First-principles data

HSE06 predicts that rhombohedral Lu₂GeSe (R-3m) has a mean density of states in a window of roughly ±0.2 eV centred on EF of 0.109 states/eV per atom, a VRH shear modulus G of 49.87 GPa, a Young's modulus E in the Hill approximation of 120.9 GPa, an elastic stiffness c11 of 132.6 GPa, an elastic stiffness c12 of 37.04 GPa and an elastic stiffness c13 of 40.99 GPa.
vdW-DF3-opt1 gives cubic HgSe₂ (Fm-3m) a mean density of states in a window of roughly ±0.2 eV centred on EF of 0.867 states/eV per atom and a mean magnitude of the group velocity on the Fermi surface of 5.962 10⁵ m/s.
HISS+SOC gives monoclinic Nb₃SnGe₅ (C2) (using the V₃SnGe₅ cell parameters) a mean density of states in a window of roughly ±0.2 eV centred on EF of 0.301 states/eV per atom.
PBEsol gives Pt4Te (P-421c) (on the lattice of Pt4Se) (remark: doubtful: the average over energy may be far from the value at the Fermi level itself, and can even change the other way) a mean density of states in a window of roughly ±0.2 eV centred on EF of 0.364 states/eV per atom.
r²SCAN predicts that a free-standing 2D crystal of HfSn₂Te₆ (remark: doubtful) has a mean density of states in a window of roughly ±0.2 eV centred on EF of 0.326 states/eV per atom.
HISS predicts that tetragonal Hf₄TaN₄ (I4/m) has a mean density of states in a window of roughly ±0.2 eV centred on EF of 0.191 states/eV per atom.
r²SCAN gives tetragonal La₂Au₃Al₄Ge (P-4m2) a mean density of states in a window of roughly ±0.2 eV centred on EF of 0.363 states/eV per atom.
r²SCAN gives tetragonal ordered BaIn₂.₅Al₁.₅ (P-4m2) ((001) in-plane biaxial strain of -1.5%) (remark: doubtful) a mean density of states in a window of roughly ±0.2 eV centred on EF of 0.231 states/eV per atom.
LDA predicts that tetragonal Cu₄In₃ (I4/mmm) (remark: doubtful) has a mean density of states in a window of roughly ±0.2 eV centred on EF of 0.324 states/eV per atom.
As measured, Cr2AlC (P63/mmc) has a shear modulus of 121 GPa (ceramic) and a Young's modulus of 299 GPa (polycrystal, parallel to compaction direction, sample density 4.95 g/cm3). PBEsol predicts that Cr2AlC MAX phase (P63/mmc) has a mean density of states in a window of roughly ±0.2 eV centred on EF of 0.811 states/eV per atom, a VRH shear modulus G of 147.5 GPa, a Young's modulus E in the Hill approximation of 356.3 GPa, an elastic stiffness c11 of 397.4 GPa, an elastic stiffness c12 of 90.49 GPa and an elastic stiffness c13 of 117.0 GPa.
WC gives AuAl8 (I4/mmm) (+1.5% biaxial strain in the (100) plane, other dimensions held) a mean density of states in a window of roughly ±0.2 eV centred on EF of 0.337 states/eV per atom.
HSE06 gives cubic CrIr₃ (Pm-3m) a mean density of states in a window of roughly ±0.2 eV centred on EF of 0.515 states/eV per atom, a spin polarization P close to the Fermi level of 40.84 % and a largest atomic spin magnetic moment of 2.916 μB.
PBEsol+SOC gives Mn2Fe3Al4 (P-3m1) (at 12 GPa) a mean density of states in a window of roughly ±0.2 eV centred on EF of 0.839 states/eV per atom, a largest atomic spin magnetic moment of 1.527 μB and a magnitude of the largest atomic orbital magnetic moment of 0.039 μB.
M06-SX predicts that trigonal MgHg₂Te₃ (P-3m1) has a mean density of states in a window of roughly ±0.2 eV centred on EF of 0.348 states/eV per atom.
HSE12 gives trigonal MnTiSb₂ (P-3m1) (using the MnHfSb₂ cell parameters) a mean density of states in a window of roughly ±0.2 eV centred on EF of 0.254 states/eV per atom, a spin polarization P close to the Fermi level of 79.66 % and a largest atomic spin magnetic moment of 4.580 μB.
HSE06 predicts that monoclinic FeAu₂Ag₆ (C2/m) has a mean density of states in a window of roughly ±0.2 eV centred on EF of 0.275 states/eV per atom, a spin polarization P close to the Fermi level of -11.72 % and a largest atomic spin magnetic moment of 3.667 μB.
HSE06 predicts that GaSe (I4/mmm) has a mean density of states in a window of roughly ±0.2 eV centred on EF of 0.056 states/eV per atom.
r2SCAN-L predicts that tetragonal Ni₂AuZn (I4/mmm) ((001) in-plane biaxial strain of -1.5%) (remark: doubtful: the average over energy may be far from the value at the Fermi level itself, and can even change the other way) has a mean density of states in a window of roughly ±0.2 eV centred on EF of 0.891 states/eV per atom.
OFR2 gives VCu3 (P63/mmc) (remark: not the ground state) a mean density of states in a window of roughly ±0.2 eV centred on EF of 0.890 states/eV per atom, a spin polarization P close to the Fermi level of 26.49 % and a largest atomic spin magnetic moment of 1.718 μB.
r²SCAN gives orthorhombic La₆In₂SnGe (F222) a mean density of states in a window of roughly ±0.2 eV centred on EF of 0.777 states/eV per atom.
HSE06 predicts that YAgCuCd (F-43m) has a mean density of states in a window of roughly ±0.2 eV centred on EF of 0.553 states/eV per atom and a mean magnitude of the group velocity on the Fermi surface of 6.362 10⁵ m/s.
MVS predicts that rhombohedral NbSnPtSe₆ (R3) (external pressure of 1 GPa) has a mean density of states in a window of roughly ±0.2 eV centred on EF of 0.403 states/eV per atom.
PBEsol predicts that W3Mo2Ru3 (Pm) has a mean density of states in a window of roughly ±0.2 eV centred on EF of 0.992 states/eV per atom.
LDA predicts that rhombohedral Hf₂In₂C (R-3m) has a mean density of states in a window of roughly ±0.2 eV centred on EF of 0.378 states/eV per atom.
r2SCAN+SOC predicts that monoclinic Ca₂Ag₂AlSn₃ (Cm) (external pressure of 0.5 GPa) has a mean density of states in a window of roughly ±0.2 eV centred on EF of 0.387 states/eV per atom.
PBEsol predicts that MgIrSn2 (Cmcm) (-1.5% uniaxial strain along [001]) has a mean density of states in a window of roughly ±0.2 eV centred on EF of 0.292 states/eV per atom, a strain energy Es of 1.782 meV/atom and a uniaxial stress (tension positive) of -1.829 GPa.
PBEsol gives orthorhombic MnRu₃ (Pmmn) ((001) in-plane biaxial strain of -1.2%) a mean density of states in a window of roughly ±0.2 eV centred on EF of 0.896 states/eV per atom, a strain energy Es of 8.034 meV/atom and a mean in-plane stress σ∥ (positive = tensile) of -8.590 GPa.
HSEsol+SOC gives tetragonal Mg₄AgAl₃ (P4/mmm) a mean density of states in a window of roughly ±0.2 eV centred on EF of 0.292 states/eV per atom.
PBEsol predicts that orthorhombic Mo₂Ag₃Co₃ (Amm2) has a mean density of states in a window of roughly ±0.2 eV centred on EF of 1.092 states/eV per atom, a spin polarization P close to the Fermi level of -0.19 % and a largest atomic spin magnetic moment of 0.407 μB.
r2SCAN+SOC predicts that Ti6RuRh (I4/mmm) (on the lattice of Zr6RuRh) has a mean density of states in a window of roughly ±0.2 eV centred on EF of 1.471 states/eV per atom.
MS-PBEl predicts that cubic MoCl₃ (Pm-3m) (external pressure of 0.5 GPa) has a mean density of states in a window of roughly ±0.2 eV centred on EF of 1.167 states/eV per atom and a mean magnitude of the group velocity on the Fermi surface of 3.523 10⁵ m/s.
SG4 gives tetragonal Ge₂Si (I4/mcm) a mean density of states in a window of roughly ±0.2 eV centred on EF of 0.404 states/eV per atom.